Relaxed structures from a DFT study of the reaction N-AlMe(NH2)* + NH3 → N-Al(NH2)2* + CH4 (co-reactant's ligand exchange; following N-H* + AlMe3 → N-AlMe2* + CH4 and then N-AlMe2* + NH3 → N-AlMe(NH2)* + CH4; the grafted Al is bonded to one N and two NH2 of the surface) on β-Si3N4(0001) with 6.0 NH2 and 6.0 NH per nm²

They can include metastable forms, forms that only their symmetry keeps from distorting, and reference structures, such as a clean host or a free molecule. Many lattices were held, and may come from another functional. Learned potentials proposed many of the starting structures, and made any amorphous part.

A slab (1 Al, 2 C, 50 H, 69 N and 45 Si atoms), relaxed in r2SCAN+rVV10 with the first 60 atoms held:
167
Lattice="13.1581 0 0 -6.5791 11.3953 0 0 0 25" pbc="T T F"
H 10.907 0.976 6
H 6.859 1.361 6
H 1.971 1.461 6
H 4.328 4.775 6
H 0.28 5.159 6
H 8.55 5.26 6
H -2.251 8.573 6
H 6.859 8.958 6
H 1.971 9.058 6
H 4.546 1.866 6.36
H -0.657 2.727 6.36
H 9.269 3.005 6.359
H -2.033 5.664 6.36
H 5.922 6.525 6.36
H 2.689 6.803 6.359
H 4.546 9.463 6.36
H -0.657 10.323 6.36
H -3.89 10.602 6.359
N 8.772 0 7.197
Si 10.487 0.212 7.197
Si 7.731 1.379 7.197
Si 1.52 2.207 7.197
N -0.203 2.392 7.197
N 4.609 2.426 7.197
N 8.752 2.779 7.197
N 2.193 3.798 7.197
Si 3.908 4.011 7.197
Si 1.152 5.177 7.197
Si 8.099 6.006 7.197
N -1.97 6.225 7.197
N 6.376 6.191 7.197
N 2.173 6.577 7.197
N -4.386 7.597 7.197
Si -2.672 7.809 7.197
Si 7.731 8.975 7.197
Si 1.52 9.804 7.197
N -0.203 9.989 7.197
N 4.609 10.023 7.197
N -4.406 10.375 7.197
N 4.386 0 8.649
N 10.985 1.02 8.649
N 1.97 1.372 8.649
N 6.783 1.406 8.649
Si 5.059 1.591 8.649
Si -1.152 2.42 8.649
Si 9.251 3.586 8.649
N -2.193 3.799 8.649
N 4.406 4.818 8.649
N 0.203 5.205 8.649
N 8.549 5.171 8.649
Si -1.52 5.389 8.649
Si 5.427 6.218 8.649
Si 2.672 7.384 8.649
N 4.386 7.597 8.649
N -2.173 8.617 8.649
N 1.97 8.969 8.649
N 6.782 9.003 8.649
Si 5.059 9.188 8.649
Si -1.152 10.017 8.649
Si -3.908 11.183 8.649
Si 10.486 0.197 10.093
Si 7.738 1.38 10.103
Si 1.508 2.202 10.11
N -0.217 2.385 10.088
N 4.619 2.41 10.102
N 8.752 2.788 10.084
N 2.189 3.793 10.122
Si 3.908 3.996 10.098
Si 1.162 5.187 10.098
Si 8.08 6.009 10.097
N -1.959 6.22 10.093
N 6.357 6.192 10.096
N 2.181 6.588 10.091
N -4.383 7.598 10.128
Si -2.663 7.805 10.097
Si 7.737 8.987 10.098
Si 1.501 9.802 10.098
N -0.227 9.983 10.125
N 4.619 10.011 10.089
N -4.392 10.386 10.104
N 2.19 11.389 10.11
N 10.973 1.006 11.539
Si -1.179 2.403 11.534
Si 9.248 3.602 11.532
N 4.386 4.81 11.545
N 8.52 5.17 11.547
Si -1.495 5.375 11.54
Si 5.396 6.205 11.549
N 1.961 8.977 11.539
N 6.787 9 11.544
N 1.959 1.379 11.574
N 6.807 1.394 11.566
Si 5.092 1.581 11.559
N -2.196 3.803 11.614
N 0.217 5.219 11.55
Si 2.659 7.403 11.552
N 4.379 7.601 11.648
N -2.183 8.604 11.572
Si 5.066 9.189 11.552
Si -1.13 10 11.634
Si -3.898 11.203 11.562
N -2.179 11.391 11.668
N -0.188 2.414 12.908
N 4.601 2.485 12.923
N 8.773 2.741 12.91
N -2.026 6.227 12.934
N 6.384 6.183 12.944
N 2.162 6.518 12.93
Si -2.754 7.758 12.946
N 4.587 10.066 12.935
N -4.404 10.293 12.928
Si 10.466 0.23 13.007
Si 7.753 1.381 13.035
Si 1.495 2.218 13.038
Si 3.89 4.03 13.012
Si 1.143 5.149 13.015
Si 8.073 5.969 13.01
Si 7.695 8.954 13.01
Si 1.527 9.793 13.011
N 8.717 7.569 13.145
N -0.183 9.927 13.073
N 2.179 11.385 13.136
N 2.194 3.789 13.154
H 9.523 2.701 13.602
H -0.551 3.038 13.627
H -2.464 5.579 13.593
H 2.917 6.48 13.615
H 6.043 6.859 13.627
H 4.108 9.436 13.588
H 4.602 1.932 13.769
H -4.037 10.67 13.792
N 2.263 8.973 14.347
N 10.868 1.14 14.415
N 4.31 4.902 14.44
N 0.151 5.051 14.42
N 8.664 5.168 14.424
N 6.735 8.914 14.433
H 1.94 8.032 14.527
N -2.267 8.441 14.543
H 4.027 0.462 14.587
H 11.833 1.332 14.639
N 1.709 1.471 14.564
N 6.997 1.604 14.558
H 8.41 4.197 14.557
H 5.281 5.111 14.62
H -0.505 5.789 14.617
H 6.006 9.6 14.571
H 1.254 0.587 14.743
H 6.436 2.441 14.653
Al -0.929 9.851 14.781
H 6.54 0.846 15.038
H -3.11 8.739 15.028
H 2.55 1.556 15.112
H -1.913 7.649 15.079
H 10.312 0.943 15.236
H 2.236 9.511 15.203
H 3.81 4.636 15.277
H 0.599 4.696 15.254
H 8.556 5.694 15.283
H 7.137 8.572 15.292
C -2.119 11.307 15.423
H -2.963 10.862 15.975
H 4.897 0.639 16.117
H 0.47 8.182 16.309
C 0.02 9.178 16.386
H 0.796 9.846 16.781
H -0.74 9.124 17.181

A slab (1 Al, 2 C, 50 H, 69 N and 45 Si atoms), relaxed in r2SCAN+rVV10 with the first 60 atoms held:
167
Lattice="13.1581 0 0 -6.5791 11.3953 0 0 0 25" pbc="T T F"
H 10.907 0.976 6
H 6.859 1.361 6
H 1.971 1.461 6
H 4.328 4.775 6
H 0.28 5.159 6
H 8.55 5.26 6
H -2.251 8.573 6
H 6.859 8.958 6
H 1.971 9.058 6
H 4.546 1.866 6.36
H -0.657 2.727 6.36
H 9.268 3.005 6.359
H -2.033 5.664 6.36
H 5.922 6.525 6.36
H 2.69 6.803 6.359
H 4.546 9.463 6.36
H -0.657 10.323 6.36
H -3.89 10.602 6.359
N 8.772 0 7.197
Si 10.487 0.212 7.197
Si 7.731 1.378 7.197
Si 1.52 2.207 7.197
N -0.203 2.392 7.197
N 4.609 2.426 7.197
N 8.752 2.779 7.197
N 2.193 3.798 7.197
Si 3.908 4.011 7.197
Si 1.152 5.177 7.197
Si 8.099 6.006 7.197
N -1.97 6.225 7.197
N 6.376 6.19 7.197
N 2.173 6.577 7.197
N -4.386 7.597 7.197
Si -2.672 7.809 7.197
Si 7.731 8.975 7.197
Si 1.52 9.804 7.197
N -0.203 9.989 7.197
N 4.609 10.023 7.197
N -4.406 10.375 7.197
N 4.386 0 8.649
N 10.985 1.02 8.649
N 1.97 1.372 8.649
N 6.782 1.406 8.649
Si 5.059 1.591 8.649
Si -1.152 2.42 8.649
Si 9.251 3.586 8.649
N -2.193 3.798 8.649
N 4.406 4.818 8.649
N 0.203 5.205 8.649
N 8.549 5.171 8.649
Si -1.52 5.39 8.649
Si 5.427 6.218 8.649
Si 2.672 7.384 8.649
N 4.386 7.597 8.649
N -2.173 8.617 8.649
N 1.97 8.969 8.649
N 6.782 9.003 8.649
Si 5.059 9.188 8.649
Si -1.152 10.017 8.649
Si -3.908 11.183 8.649
N 8.773 0.001 10.119
Si 10.496 0.199 10.095
Si 7.743 1.392 10.096
Si 1.506 2.207 10.101
N -0.215 2.401 10.088
N 4.61 2.405 10.088
N 8.755 2.8 10.094
N 2.193 3.798 10.133
Si 3.914 3.995 10.101
Si 1.158 5.189 10.103
Si 8.085 6.011 10.102
N -1.962 6.214 10.095
N 6.359 6.194 10.099
N 2.184 6.59 10.096
N -4.388 7.602 10.136
Si -2.665 7.798 10.104
Si 7.729 8.988 10.103
Si 1.512 9.808 10.096
N -0.215 9.975 10.098
N 4.614 10.006 10.106
N -4.403 10.387 10.096
N 10.987 1.019 11.526
N 6.791 1.409 11.54
Si 5.075 1.556 11.532
Si -1.166 2.416 11.544
N 1.974 8.979 11.549
N 1.957 1.37 11.553
Si 9.241 3.612 11.556
N -2.195 3.806 11.642
N 4.415 4.792 11.557
N 0.219 5.235 11.562
N 8.53 5.19 11.56
Si -1.504 5.39 11.559
Si 5.409 6.209 11.556
Si 2.676 7.401 11.553
N -2.165 8.588 11.568
N 6.782 9.015 11.56
Si 5.051 9.218 11.609
Si -1.144 9.982 11.569
Si -3.908 11.193 11.555
N -2.185 11.364 11.644
N 4.388 7.602 11.659
N -0.145 2.442 12.915
N 4.547 2.401 12.899
N 8.728 2.761 12.939
N -2.028 6.247 12.946
N 6.416 6.218 12.939
N 2.187 6.537 12.95
N -4.41 10.324 12.948
Si 10.503 0.235 12.997
Si 7.72 1.386 13.001
Si 1.544 2.216 13.01
Si 3.914 3.974 13.006
Si 1.156 5.168 13.021
Si 8.107 6.004 13.03
Si -2.69 7.817 13.027
Si 7.722 8.961 12.995
Si 1.59 9.846 12.99
N -0.121 9.991 12.957
N 4.569 10.054 13.009
N 8.784 0.039 13.139
N 2.204 3.805 13.173
N 8.755 7.599 13.196
H 4.148 1.779 13.602
H 9.522 2.641 13.581
H -0.48 3.128 13.593
H -2.442 5.606 13.623
H 2.972 6.466 13.598
H -3.633 10.243 13.609
H -0.45 10.7 13.617
H 5.942 6.637 13.734
N 10.86 1.297 14.317
N 6.718 1.282 14.409
N 2.107 1.392 14.419
N 4.43 4.729 14.441
N 0.153 5.094 14.424
N 8.656 5.185 14.441
N -2.257 8.736 14.424
N 2.233 9.071 14.446
H 1.849 0.424 14.541
H 11.84 1.5 14.46
H 6.035 2.017 14.54
H 1.965 8.093 14.527
H -1.278 8.961 14.547
N 6.711 9.074 14.467
H 8.41 4.213 14.562
H 5.409 4.865 14.635
H -0.52 5.837 14.555
Al 4.517 9.198 14.703
H 6.81 10.023 14.828
H 10.455 0.977 15.186
H 7.079 8.462 15.191
H 7.234 1.113 15.264
H 2.045 1.914 15.282
H 3.898 4.568 15.282
H 0.64 4.879 15.284
H 8.634 5.705 15.307
H -2.679 8.424 15.289
H 1.893 9.562 15.27
H 3.625 6.723 15.378
C 4.358 7.464 15.686
H 5.285 6.909 15.892
H 5.405 11.266 16.186
C 4.696 10.435 16.281
H 3.757 10.88 16.646
H 4.019 7.839 16.662
H 5.058 9.821 17.117

A slab (1 Al, 1 C, 49 H, 70 N and 45 Si atoms), relaxed in r2SCAN+rVV10 with the first 60 atoms held:
166
Lattice="13.1581 0 0 -6.5791 11.3953 0 0 0 25" pbc="T T F"
H 10.907 0.976 6
H 6.859 1.361 6
H 1.971 1.461 6
H 4.328 4.775 6
H 0.28 5.159 6
H 8.55 5.26 6
H -2.251 8.573 6
H 6.859 8.958 6
H 1.971 9.058 6
H 4.546 1.866 6.36
H -0.657 2.727 6.36
H 9.268 3.005 6.359
H -2.033 5.664 6.36
H 5.922 6.525 6.36
H 2.69 6.803 6.359
H 4.546 9.463 6.36
H -0.657 10.323 6.36
H -3.89 10.602 6.359
N 8.772 0 7.197
Si 10.487 0.212 7.197
Si 7.731 1.378 7.197
Si 1.52 2.207 7.197
N -0.203 2.392 7.197
N 4.609 2.426 7.197
N 8.752 2.779 7.197
N 2.193 3.798 7.197
Si 3.908 4.011 7.197
Si 1.152 5.177 7.197
Si 8.099 6.006 7.197
N -1.97 6.225 7.197
N 6.376 6.19 7.197
N 2.173 6.577 7.197
N -4.386 7.597 7.197
Si -2.672 7.809 7.197
Si 7.731 8.975 7.197
Si 1.52 9.804 7.197
N -0.203 9.989 7.197
N 4.609 10.023 7.197
N -4.406 10.375 7.197
N 4.386 0 8.649
N 10.985 1.02 8.649
N 1.97 1.372 8.649
N 6.782 1.406 8.649
Si 5.059 1.591 8.649
Si -1.152 2.42 8.649
Si 9.251 3.586 8.649
N -2.193 3.798 8.649
N 4.406 4.818 8.649
N 0.203 5.205 8.649
N 8.549 5.171 8.649
Si -1.52 5.39 8.649
Si 5.427 6.218 8.649
Si 2.672 7.384 8.649
N 4.386 7.597 8.649
N -2.173 8.617 8.649
N 1.97 8.969 8.649
N 6.782 9.003 8.649
Si 5.059 9.188 8.649
Si -1.152 10.017 8.649
Si -3.908 11.183 8.649
N 8.772 0 10.122
Si 10.495 0.199 10.095
Si 7.744 1.393 10.097
Si 1.506 2.207 10.099
N -0.216 2.4 10.09
N 4.615 2.408 10.091
N 8.753 2.803 10.097
N 2.191 3.798 10.132
Si 3.913 3.997 10.103
Si 1.155 5.188 10.102
Si 8.083 6.008 10.106
N -1.965 6.215 10.093
N 6.358 6.19 10.1
N 2.181 6.586 10.091
N -4.389 7.601 10.14
Si -2.667 7.8 10.105
Si 7.729 8.988 10.106
Si 1.512 9.805 10.095
N -0.214 9.97 10.098
N 4.614 10.009 10.101
N -4.396 10.384 10.092
N 10.98 1.023 11.528
N 1.96 1.363 11.546
N 6.8 1.411 11.547
Si 5.085 1.56 11.535
Si -1.171 2.417 11.543
Si 2.682 7.393 11.543
N 1.975 8.969 11.543
Si -3.89 11.193 11.542
Si 9.236 3.616 11.562
N -2.199 3.808 11.644
N 4.408 4.794 11.566
N 0.209 5.235 11.558
N 8.523 5.193 11.57
Si -1.514 5.394 11.559
Si 5.416 6.207 11.566
N 4.389 7.6 11.639
N -2.168 8.588 11.571
N 6.784 9.028 11.566
Si 5.052 9.213 11.596
Si -1.136 9.977 11.573
N -2.169 11.367 11.64
N -0.153 2.428 12.916
N 4.55 2.401 12.907
N 8.738 2.75 12.945
N -2.049 6.247 12.945
N 2.196 6.514 12.937
N -4.373 10.327 12.932
Si 10.506 0.232 12.997
Si 7.728 1.376 13.009
Si 1.536 2.201 13.002
Si 3.898 3.967 13.002
Si 1.149 5.155 13.011
Si 8.073 6.013 13.039
N 6.39 6.217 12.961
Si -2.71 7.819 13.029
Si 7.721 8.995 13.008
Si 1.604 9.83 12.99
N -0.109 9.979 12.962
N 4.562 10.053 12.985
N 8.789 0.026 13.158
N 2.188 3.788 13.154
N 8.731 7.613 13.215
H 4.145 1.773 13.601
H 9.525 2.648 13.595
H -0.481 3.117 13.594
H -2.481 5.607 13.614
H 2.99 6.402 13.566
H -3.594 10.235 13.588
H -0.435 10.693 13.62
H 5.904 6.691 13.757
N 10.895 1.247 14.343
N 6.721 1.273 14.413
N 2.104 1.384 14.415
N 0.145 5.091 14.413
N 8.655 5.189 14.441
H 1.989 8.011 14.422
N -2.26 8.737 14.424
N 2.273 8.991 14.408
H 1.905 0.399 14.511
H 11.874 1.467 14.464
H 6.041 2.012 14.541
N 4.336 4.708 14.49
H -0.545 5.823 14.523
H -1.278 8.952 14.534
N 6.738 9.266 14.481
H 8.392 4.219 14.552
H 5.311 4.927 14.65
Al 4.518 9.191 14.652
H 6.84 10.254 14.709
H 4.112 6.688 15.13
N 4.793 7.434 15.103
H 10.508 0.91 15.214
H 7.234 1.099 15.269
H 1.98 1.884 15.285
H 3.93 4.242 15.292
H 0.635 4.909 15.279
H 8.573 5.705 15.308
H -2.671 8.417 15.291
H 7.138 8.746 15.258
H 1.94 9.43 15.263
H 5.33 7.344 15.962
C 4.42 10.272 16.336
H 3.475 10.81 16.501
H 5.217 11.012 16.484
H 4.496 9.568 17.177

A slab (1 Al, 1 C, 49 H, 70 N and 45 Si atoms), relaxed in r2SCAN+rVV10 with the first 60 atoms held:
166
Lattice="13.1581 0 0 -6.5791 11.3953 0 0 0 25" pbc="T T F"
H 10.907 0.976 6
H 6.859 1.361 6
H 1.971 1.461 6
H 4.328 4.775 6
H 0.28 5.159 6
H 8.55 5.26 6
H -2.251 8.573 6
H 6.859 8.958 6
H 1.971 9.058 6
H 4.546 1.866 6.36
H -0.657 2.727 6.36
H 9.268 3.005 6.359
H -2.033 5.664 6.36
H 5.922 6.525 6.36
H 2.69 6.803 6.359
H 4.546 9.463 6.36
H -0.657 10.323 6.36
H -3.89 10.602 6.359
N 8.772 0 7.197
Si 10.487 0.212 7.197
Si 7.731 1.378 7.197
Si 1.52 2.207 7.197
N -0.203 2.392 7.197
N 4.609 2.426 7.197
N 8.752 2.779 7.197
N 2.193 3.798 7.197
Si 3.908 4.011 7.197
Si 1.152 5.177 7.197
Si 8.099 6.006 7.197
N -1.97 6.225 7.197
N 6.376 6.19 7.197
N 2.173 6.577 7.197
N -4.386 7.597 7.197
Si -2.672 7.809 7.197
Si 7.731 8.975 7.197
Si 1.52 9.804 7.197
N -0.203 9.989 7.197
N 4.609 10.023 7.197
N -4.406 10.375 7.197
N 4.386 0 8.649
N 10.985 1.02 8.649
N 1.97 1.372 8.649
N 6.782 1.406 8.649
Si 5.059 1.591 8.649
Si -1.152 2.42 8.649
Si 9.251 3.586 8.649
N -2.193 3.798 8.649
N 4.406 4.818 8.649
N 0.203 5.205 8.649
N 8.549 5.171 8.649
Si -1.52 5.39 8.649
Si 5.427 6.218 8.649
Si 2.672 7.384 8.649
N 4.386 7.597 8.649
N -2.173 8.617 8.649
N 1.97 8.969 8.649
N 6.782 9.003 8.649
Si 5.059 9.188 8.649
Si -1.152 10.017 8.649
Si -3.908 11.183 8.649
N 8.774 0.003 10.122
Si 10.497 0.202 10.096
Si 7.742 1.394 10.098
Si 1.508 2.208 10.1
N -0.214 2.401 10.088
N 4.612 2.405 10.091
N 8.756 2.801 10.097
N 2.192 3.798 10.127
Si 3.913 3.997 10.107
Si 1.158 5.187 10.103
Si 8.086 6.01 10.102
N -1.96 6.214 10.097
N 6.362 6.191 10.096
N 2.181 6.588 10.093
N -4.388 7.602 10.138
Si -2.665 7.798 10.104
Si 7.73 8.989 10.103
Si 1.51 9.809 10.091
N -0.216 9.976 10.099
N 4.612 10.009 10.101
N -4.402 10.388 10.097
N 10.991 1.02 11.531
N 6.795 1.408 11.545
Si 5.076 1.558 11.537
Si -1.158 2.418 11.547
Si 2.679 7.398 11.543
N 1.975 8.977 11.54
N 1.96 1.373 11.552
Si 9.247 3.615 11.558
N -2.19 3.808 11.647
N 4.412 4.789 11.565
N 0.224 5.243 11.565
N 8.535 5.192 11.562
Si -1.499 5.395 11.563
Si 5.408 6.202 11.551
N 4.388 7.599 11.636
N -2.169 8.59 11.569
N 6.778 9.018 11.556
Si 5.048 9.21 11.593
Si -1.148 9.984 11.569
Si -3.913 11.194 11.56
N -2.187 11.365 11.65
N -0.136 2.44 12.917
N 4.565 2.396 12.914
N 8.74 2.755 12.942
N 6.415 6.229 12.928
N -2.031 6.252 12.949
Si 10.509 0.23 12.997
Si 7.724 1.385 13.007
Si 1.556 2.225 13.011
Si 3.933 3.968 13.038
Si 1.17 5.167 13.02
Si 8.098 6.007 13.03
N 2.198 6.541 12.95
Si -2.697 7.822 13.03
Si 7.706 8.96 12.997
Si 1.59 9.849 12.972
N -0.119 9.991 12.955
N 4.55 10.04 12.991
N -4.427 10.326 12.951
N 2.215 3.812 13.15
N 8.79 0.036 13.15
N 8.747 7.604 13.208
H 4.151 1.77 13.605
H 9.528 2.644 13.59
H -0.47 3.126 13.597
H -2.444 5.61 13.626
H 2.962 6.559 13.63
H -3.658 10.257 13.621
H -0.441 10.707 13.613
H 5.899 6.552 13.742
N 10.904 1.246 14.34
N 6.733 1.271 14.42
N 2.126 1.418 14.421
N 0.171 5.095 14.424
N 8.645 5.182 14.44
H 1.898 8.057 14.438
N -2.259 8.743 14.425
N 2.223 9.024 14.417
H 11.884 1.47 14.454
H 8.404 4.206 14.549
N 4.524 4.525 14.544
H -1.28 8.972 14.536
N 6.668 9.084 14.462
H 1.861 0.467 14.619
H 6.019 1.974 14.562
H 5.536 4.436 14.587
H -0.511 5.826 14.567
Al 4.426 9.156 14.643
H 4.315 5.49 14.813
H 6.714 10.059 14.76
H 10.52 0.917 15.215
H 2.241 1.983 15.25
N 4.394 7.368 15.186
H 7.104 8.552 15.214
H 1.866 9.497 15.245
H 7.253 1.1 15.272
H 0.648 4.844 15.28
H 8.604 5.693 15.31
H -2.668 8.422 15.293
H 5.207 7.125 15.748
H 3.61 7.212 15.818
C 4.438 10.253 16.32
H 5.246 10.989 16.415
H 3.508 10.804 16.524
H 4.554 9.565 17.169

A slab (1 Al, 1 C, 49 H, 70 N and 45 Si atoms), relaxed in r2SCAN+rVV10 with the first 60 atoms held:
166
Lattice="13.1581 0 0 -6.5791 11.3953 0 0 0 25" pbc="T T F"
H 10.907 0.976 6
H 6.859 1.361 6
H 1.971 1.461 6
H 4.328 4.775 6
H 0.28 5.159 6
H 8.55 5.26 6
H -2.251 8.573 6
H 6.859 8.958 6
H 1.971 9.058 6
H 4.546 1.866 6.36
H -0.657 2.727 6.36
H 9.268 3.005 6.359
H -2.033 5.664 6.36
H 5.922 6.525 6.36
H 2.69 6.803 6.359
H 4.546 9.463 6.36
H -0.657 10.323 6.36
H -3.89 10.602 6.359
N 8.772 0 7.197
Si 10.487 0.212 7.197
Si 7.731 1.378 7.197
Si 1.52 2.207 7.197
N -0.203 2.392 7.197
N 4.609 2.426 7.197
N 8.752 2.779 7.197
N 2.193 3.798 7.197
Si 3.908 4.011 7.197
Si 1.152 5.177 7.197
Si 8.099 6.006 7.197
N -1.97 6.225 7.197
N 6.376 6.19 7.197
N 2.173 6.577 7.197
N -4.386 7.597 7.197
Si -2.672 7.809 7.197
Si 7.731 8.975 7.197
Si 1.52 9.804 7.197
N -0.203 9.989 7.197
N 4.609 10.023 7.197
N -4.406 10.375 7.197
N 4.386 0 8.649
N 10.985 1.02 8.649
N 1.97 1.372 8.649
N 6.782 1.406 8.649
Si 5.059 1.591 8.649
Si -1.152 2.42 8.649
Si 9.251 3.586 8.649
N -2.193 3.798 8.649
N 4.406 4.818 8.649
N 0.203 5.205 8.649
N 8.549 5.171 8.649
Si -1.52 5.39 8.649
Si 5.427 6.218 8.649
Si 2.672 7.384 8.649
N 4.386 7.597 8.649
N -2.173 8.617 8.649
N 1.97 8.969 8.649
N 6.782 9.003 8.649
Si 5.059 9.188 8.649
Si -1.152 10.017 8.649
Si -3.908 11.183 8.649
N 8.773 0.003 10.121
Si 10.496 0.202 10.096
Si 7.742 1.394 10.098
Si 1.508 2.208 10.1
N -0.214 2.401 10.089
N 4.612 2.405 10.091
N 8.757 2.801 10.097
N 2.192 3.798 10.126
Si 3.913 3.997 10.107
Si 1.158 5.187 10.103
Si 8.086 6.01 10.102
N -1.96 6.215 10.097
N 6.362 6.191 10.096
N 2.181 6.589 10.093
N -4.387 7.602 10.138
Si -2.665 7.798 10.105
Si 7.73 8.989 10.102
Si 1.511 9.809 10.092
N -0.216 9.976 10.099
N 4.612 10.01 10.101
N -4.402 10.388 10.097
N 10.99 1.02 11.531
N 6.795 1.409 11.545
Si 5.075 1.558 11.537
Si -1.159 2.417 11.548
Si 2.679 7.398 11.544
N 1.975 8.978 11.541
N 1.959 1.373 11.552
Si 9.247 3.615 11.558
N -2.19 3.808 11.647
N 4.411 4.79 11.564
N 0.224 5.243 11.565
N 8.535 5.192 11.562
Si -1.499 5.395 11.563
Si 5.408 6.202 11.551
N 4.388 7.599 11.637
N -2.168 8.589 11.569
N 6.778 9.017 11.554
Si 5.049 9.21 11.593
Si -1.147 9.984 11.569
Si -3.913 11.194 11.559
N -2.187 11.364 11.65
N -0.137 2.439 12.918
N 4.561 2.395 12.914
N 8.739 2.756 12.942
N 6.416 6.23 12.927
N -2.029 6.251 12.95
Si 10.508 0.231 12.997
Si 7.723 1.386 13.007
Si 1.555 2.224 13.011
Si 3.932 3.969 13.038
Si 1.17 5.168 13.021
Si 8.099 6.007 13.03
N 2.197 6.542 12.951
Si -2.695 7.821 13.03
Si 7.708 8.958 12.994
Si 1.591 9.849 12.974
N -0.119 9.992 12.956
N 4.552 10.041 12.991
N -4.426 10.325 12.951
N 8.789 0.037 13.15
N 2.214 3.812 13.149
N 8.749 7.603 13.207
H 4.143 1.769 13.602
H 9.527 2.644 13.59
H -0.471 3.124 13.598
H -2.445 5.609 13.625
H 2.959 6.561 13.632
H -3.656 10.254 13.62
H -0.44 10.708 13.613
H 5.9 6.549 13.742
N 10.899 1.246 14.342
N 6.727 1.273 14.417
N 2.126 1.417 14.42
N 0.172 5.095 14.426
N 8.645 5.183 14.441
N -2.259 8.742 14.426
N 2.227 9.032 14.423
H 11.879 1.466 14.462
N 4.527 4.527 14.541
H 1.9 8.066 14.455
H -1.281 8.975 14.538
N 6.672 9.079 14.46
H 1.862 0.465 14.616
H 6.012 1.975 14.552
H 8.405 4.208 14.556
H 5.538 4.438 14.58
H -0.51 5.828 14.57
Al 4.445 9.157 14.644
H 4.319 5.491 14.811
H 6.727 10.051 14.765
H 10.509 0.917 15.215
H 2.241 1.981 15.25
N 4.395 7.37 15.187
H 7.104 8.537 15.207
H 1.874 9.514 15.248
H 7.241 1.107 15.273
H 0.652 4.847 15.281
H 8.618 5.697 15.31
H -2.667 8.421 15.294
H 5.203 7.125 15.757
H 3.607 7.218 15.814
C 4.494 10.254 16.319
H 5.29 11.007 16.382
H 3.562 10.783 16.564
H 4.661 9.564 17.159
